Calculated properties

Q: What does r²SCANh give for Se substituting for Pb in α-PbO2 in Pbcn (1 in 8)?
A: The calculated widest gap in the density of states around EF is 1.241 eV and the calculated energy separation between the highest filled and lowest empty states is 1.241 eV.
Measurements on undoped PbO2 (β, P42/mnm) find an optical gap of 1.7 eV.

Task: estimate the LDA result for zinc-site lithium in tetragonal In₂ZnTi in P4/mmm (1 in 8).
Answer: DOS within ~0.4 eV of EF 0.420 states/eV per atom

Task: estimate the r²SCAN result for rhombohedral Au₃RbSi in R3.
Answer: lattice constant a 6.808 Å and c lattice constant 8.756 Å

Task: estimate the GGA-PBEsol result for oxygen-site silicon (site 1 of 2) in h-tungstia in P6/mmm (3.7% Si).
Answer: lattice constant a 7.431 Å, c lattice constant 3.876 Å, average distance from the impurity site to the 2 nearest atoms 1.648 Å and relative change in mean atomic volume 2.335 %

Task: estimate the LDA result for a neutral vacant platinum site in tetragonal NiPtY₂C in P4/mmm (30-atom cell).
Answer: DOS within ~0.4 eV of EF 0.536 states/eV per atom

Task: estimate the PET-OMat-S (machine-learned potential) result for tetragonal ZnSr₄ in I4/mmm.
Answer: Hill-averaged shear modulus GH 9.04 GPa, Young's modulus (Voigt–Reuss–Hill average) 22.40 GPa, νH 0.239, speed of sound (longitudinal, polycrystalline) 2.914 km/s, S-wave velocity of the polycrystalline material 1.706 km/s and Debye temperature from elastic constants 158.9 K

Q: What does HSE give for nickel-site iron (13-fold site) in cubic Ni₈N in Fm-3m (1 in 32) (remark: doubtful: the cells may be in different spin or electronic states, so their differences needn't come from the stated change)?
A: The total spin moment ms of the cell is 23.07 μB and the highest spin magnetic moment among all atomic sites is 3.308 μB.

Q: What does r²SCAN give for the (010) surface of WRh2Co in Ama2 (9.2 Å film)?
A: The DOS within ~0.2 eV of EF is 0.796 states/eV per atom and the spin polarisation near the Fermi level is -26.44 %.

Task: estimate the PET-OMAD-S (machine-learned potential) result for neutral antisite zinc on the cadmium sublattice in tetragonal ZnCd₂MgSe₄ in P-42m (32-atom cell, from the pure elements).
Answer: E_f -0.2 eV

Task: estimate the GGA-PBEsol result for orthorhombic BiSn₂Sr₂ in Cmmm.
Answer: lowest zone-centre optic mode frequency (negative when imaginary) 17.96 cm^-1

Q: What does LDA give for a neutral vacant tellurium site (next to 3 Hf) in a sheet of PtHf₂Se₄Te₂ (27-atom cell, from the pure elements) (remark: doubtful: it includes the strain energy of another functional's geometry)?
A: The E_f is 1.9 eV.

Q: What does LDA give for trigonal TiHf₃Se₈ in P-3m1 (remark: doubtful: it includes the strain energy of another functional's geometry)?
A: The formation energy per atom is -1.3 eV/atom.

Q: What does HSE give for the (001) face of cotunnite-type manganous fluoride (10.3 Å film) (remark: not the ground state)?
A: The highest spin magnetic moment among all atomic sites is 4.424 μB.

Q: What does r²SCAN give for triclinic Cd₃Zn₅Te₈ in P1 (remark: doubtful: it includes the strain energy of another functional's geometry)?
A: The ZnTe–CdTe mixing energy (I4/m endmembers as reference) is 10.67 meV atom⁻¹.

Q: What does MS-PBEl give for Chevrel-phase BiMo₆Se₈?
A: The DOS within ~0.4 eV of EF is 0.388 states/eV per atom.

Task: estimate the rMS-RPBEl result for the (10-11) face of rhombohedral Rh₄FeSi₂ in R-3m (3.5 Å film).
Answer: DOS within ~0.2 eV of EF 0.602 states/eV per atom and highest spin magnetic moment among all atomic sites 3.168 μB

Task: estimate the PET-OMat-S (machine-learned potential) result for K2NaAu3C6 in C2/m.
Answer: bulk modulus B0 35 GPa

Q: What does HISS+SOC give for the (11-20) face of rhombohedral AuK₅P₂ in R-3m (13.9 Å film)?
A: The calculated bandgap energy is 0.7 eV.

Task: estimate the r²SCAN result for gallium-site lithium in niobium gallium carbide MAX phase in P6₃/mmc (1 in 8).
Answer: ΔE_sub 1.4 eV

Q: What does r²SCAN give for cadmium-site phosphorus in ilmenite cadmium metastannate in R-3 (1 in 8)?
A: The lattice constant a is 5.467 Å, the c lattice constant is 15.34 Å, the average distance from the impurity site to the 6 nearest atoms is 2.366 Å and the relative change in mean atomic volume is 1.763 %.

Q: What does MACE-MPA-0 (machine-learned potential) give for the (010) face of orthorhombic TaZrCrC₃ in Imm2 (4.5 Å film)?
A: The E_surf is 1.7 J m-2.

Task: estimate the HISS result for the (11-20) surface of CdHg3Te4 in R3m (4.6 Å film).
Answer: calculated bandgap energy 2.3 eV

Q: What does mBEEF give for triclinic Ag₃Br₂Cl₂ in P-1 (remark: doubtful: it includes the strain energy of another functional's geometry)?
A: The formation energy per atom is -0.5 eV/atom.

Task: estimate the PET-MAD-S 1.6+D3(BJ) (machine-learned potential) result for CsNa4LiBi2 in P3m1.
Answer: bulk modulus B0 14 GPa

Task: estimate the r²SCAN+SOC result for the (110) face of orthorhombic ZnAg₂SiS₄ in Pmn2₁ (10.0 Å film).
Answer: VBM depth below vacuum 5.7 eV

Task: estimate the HSE result for indium-site mercury (site 2 of 3) in monoclinic Al₅In₃P₆As₂ in Pm (1 in 6).
Answer: calculated widest gap in the density of states around EF 1.620 eV and calculated energy separation between the highest filled and lowest empty states 0.000 eV

Task: estimate the HSE result for a neutral vacant iridium site in rhombohedral IrRuMo₃W₃ in R3 (32-atom cell, from the pure elements) (remark: doubtful: it includes the strain energy of another functional's geometry).
Answer: E_f 4.1 eV

Q: What does BEEF-vdW give for tetragonal GaMoO₄ in I4₁md?
A: The highest spin magnetic moment among all atomic sites is 0.869 μB.

Task: estimate the GGA-PBEsol result for magnesium-site bismuth (site 1 of 3) in monoclinic Sc₂Mg₃SiO₈ in Cm (1 in 6) (remark: doubtful: this method may have relaxed the cell to another structure than the given one).
Answer: ΔE_sub 6.0 eV

Task: estimate the PET-OMAD-S (machine-learned potential) result for the (100) face of monoclinic AuIrTi in C2/m (8.7 Å film).
Answer: E_surf 2.0 J m-2

Q: What does r²SCAN give for the (10-10) face of hexagonal Sn₂In₃RhSr₃ in P-62m (6.7 Å film)?
A: The E_vac − EF is 3.4 eV.

Q: What does MACE-MPA-0 (machine-learned potential) give for a neutral vacant palladium site (site 5 of 5) in tetragonal In₃Pd₁₂Co in P4/mmm (32-atom cell, from the pure elements)?
A: The E_f is 1.0 eV.